First-principles data

Crystal, Case, Method, Remark, Result
amorphous In-Zn oxide (In:Zn = 1:5), "Zn atom (bonded to 4 O at 1.92 to 2.07 Å) (the lower in coupling of 2 such), defect-free, quenched sample 6", HSE06 on r2SCAN geometries, such values missed their lab check; a learned potential made the glass, electric quadrupole interaction constant C_Q(⁶⁷Zn) 16.6 MHz
amorphous Ga-Zn-O with Ga:Zn = 1:5, "Zn atom (bonded to 4 O; 3.78 Å from the defect) at an O vacancy (charge +2; the missing O was bonded to 1 Ga and 3 Zn; nearest metals Zn at 1.8 Å, Zn at 2.1 Å, Zn at 2.3 Å, Ga at 2.5 Å and Zn at 3.2 Å)", r²SCAN, such values missed their lab check; a learned potential made the glass, electric quadrupole interaction constant C_Q(⁶⁷Zn) 10.2 MHz; electric-field-gradient (EFG) asymmetry η 0.50
amorphous Ga-Zn-O with Ga:Zn = 1:1, "Zn atom (bonded to 4 O; 3.53 Å from the defect) at an O vacancy (charge 0; the missing O was bonded to 1 Ga and 2 Zn; nearest metals Ga at 1.5 Å, Zn at 1.6 Å, Zn at 1.7 Å, Zn at 3.5 Å and Zn at 3.6 Å)", r²SCAN, such values missed their lab check; a learned potential made the glass, electric quadrupole interaction constant C_Q(⁶⁷Zn) 29.0 MHz; electric-field-gradient (EFG) asymmetry η 0.69
amorphous In-Zn-O with In:Zn = 1:3, "Zn atom (bonded to 4 O; 3.44 Å from the defect) at an O vacancy (charge +2; the missing O was bonded to 1 In and 3 Zn; nearest metals Zn at 2.1 Å, Zn at 2.1 Å, In at 2.5 Å, Zn at 2.8 Å and In at 3.3 Å)", HSE06 on r2SCAN geometries, such values missed their lab check; a learned potential made the glass, electric quadrupole interaction constant C_Q(⁶⁷Zn) -22.0 MHz